Computed values

| Crystal | Case | Method | Remark | Result |
|---|---|---|---|---|
| an isolated pair of neutral K and Co atoms | lowest electronic state found, relative to the separate atoms | scalar-relativistic LDA | not checked against measurements | interatomic potential energy U(r) at r = 1.8 Å -0.300 eV; interatomic potential energy U(r) at r = 2 Å -0.962 eV; interatomic potential energy U(r) at r = 2.2 Å -1.294 eV; interatomic potential energy U(r) at r = 2.4 Å -1.579 eV |
| gaseous (allyl)(cyclopentadienyl)palladium (PdCp(allyl)) | C atom (bonded to H, 2 C and Pd; C-C 1.42 Å, C-Pd 2.06 Å), isolated molecule | r2SCAN+rVV10 | - | carbon–hydrogen bond length 1.08 Å |
| Mo(110) (clean surface) | reaction MoCl5 → MoCl4* + Cl* at a full inhibitor layer of (dimethylamino)trimethylsilane (bound by SiMe3(NMe2) → SiC5H14N* + ½ H2; 2.0 per nm²), 1.54 nm² cell, gas at 10 Pa | transition-state theory on optB88-vdW//r2SCAN+rVV10 | not checked against measurements; from a constrained structure, not a true saddle; the inhibitors move aside, over an unknown barrier; with estimated vibrations | log10 of the reverse rate constant in s⁻¹ at 400 °C 10.5; log10 of the reactive uptake coefficient at 400 °C 0.0 |
| Ga-Zn-O in the amorphous phase (Ga:Zn at. ratio 2:1) | H atom (neighbours Ga at 1.58 Å (which has 3 O), Zn at 1.92 Å (3 O); nearest O at 2.53 and 2.62 Å) at an O vacancy holding one H (charge 0; as H on metal; the missing O was bonded to 2 Ga and 1 Zn; nearest metals Ga at 1.9 Å, Ga at 2.0 Å, Zn at 2.1 Å, Ga at 2.6 Å and Zn at 3.1 Å) | HSE06 on r2SCAN geometries | a learned potential made the glass; this form is never the stable one in HSE06 | s contribution to the local spin moment in the PAW sphere 0.001 electrons |